Calculated properties

compound	system	method	remark	initial-state oxygen 1s core-electron binding energy minus its mean value in the film without defects [eV]	ΔE_B(O 1s, initial state) with respect to the same site in the defect-free cell [eV]
melt-quenched amorphous InGaZnO₄ (quench rate 3 K/ps)	O atom (bonded to 3 In and 1 Ga; 2.94 Å from the defect) at an O vacancy holding one H (charge +1; as H on metal; the missing O was bonded to 2 In and 1 Zn; nearest metals Zn at 1.8 Å, In at 2.1 Å, In at 2.1 Å, Ga at 3.3 Å and Zn at 3.5 Å)	DFT (r2SCAN)	not checked against measurements; a learned potential made the glass; without the cell's charged background, about 0.2 eV higher per unit of positive charge; with the core hole its sign may differ	0.53	0.22